Task: estimate the HSE result for a vacancy on the Ga site near the interface of Si₃N₄ on both polar surfaces of Al₀.₂₅Ga₀.₇₅N (site 0.7 Å inside Al₀.₂₅Ga₀.₇₅N from interface 1, where the metal face (0001) of Al₀.₂₅Ga₀.₇₅N meets Si₃N₄, with 4 N nearest neighbours) (remark: one site in one model; includes a wider rearrangement of the stack; this method missed its lab check).
Answer: (+1/-1) charge transition level above the VBM of Al₀.₂₅Ga₀.₇₅N 2.20 eV, depth of the (+1/-1) level below the Al₀.₂₅Ga₀.₇₅N conduction band minimum 1.52 eV, Fermi level above the amorphous Si₃N₄ VBM at which charge states +1 and -1 have equal formation energy 1.45 eV and separation between the amorphous Si₃N₄ conduction-band edge and the +1/-1 trap level, E_C − E_t 2.99 eV